First-principles data

- RhCsS2 (R-3m, No. 166): r²SCAN, of the electrons alone, at long wavelengths refractive index 3.030, birefringence 0.907
- Ba2TiSi2O8 (P4bm): r²SCAN, of the electrons alone, at long wavelengths refractive index 1.778, birefringence 0.030 [expt.: refractive index 1.775 (fresnoite), size of the birefringence 0.01 (fresnoite, single crystal, at 589 nm, synthetic)]
- SnNaN (P63mc, No. 186): r²SCAN, of the electrons alone, at long wavelengths refractive index 2.727, birefringence 0.622
- TiRb2O3 (I4mm, No. 107): r²SCAN, of the electrons alone, at long wavelengths refractive index 1.885, birefringence 0.247
- NaRbSiF6 (F-43m, No. 216): r²SCAN, of the electrons alone, at long wavelengths refractive index 1.357, birefringence 0.000
- NaNbO3 (R3m): r²SCAN, of the electrons alone refractive index 2.188, birefringence 0.086
- CaB2O4 (C2, No. 5): r²SCAN, of the electrons alone, at long wavelengths refractive index 1.654, birefringence 0.146
- AgYS2 (I41md, No. 109): r²SCAN, of the electrons alone, at long wavelengths refractive index 2.616, birefringence 0.127
- sulvanite (VCu3S4): r²SCAN, of the electrons alone, at long wavelengths refractive index 2.610, birefringence 0.000
- LiNbIrIn (F-43m): r²SCAN, of the electrons alone, at long wavelengths refractive index 4.740, birefringence 0.000
- ScSbO4 (P2/c): r²SCAN, of the electrons alone, at long wavelengths refractive index 2.044, birefringence 0.087
- LiBaCl3 (R-3c): r²SCAN, of the electrons alone, at long wavelengths refractive index 1.756, birefringence 0.014
- NiAsP (Cc, No. 9): r²SCAN, of the electrons alone, at long wavelengths refractive index 4.680, birefringence 0.486
- ZnLiP (F-43m, No. 216): r²SCAN, of the electrons alone, at long wavelengths refractive index 2.961, birefringence 0.000
- LiF (Cmc21, No. 36): r²SCAN, of the electrons alone, at long wavelengths refractive index 1.348, birefringence 0.005 [expt.: LiF (Fm-3m): refractive index 1.39 (average index)]
- CsAcO2 (R3m): PBEsol, of the electrons alone, at long wavelengths refractive index 2.022, birefringence 0.049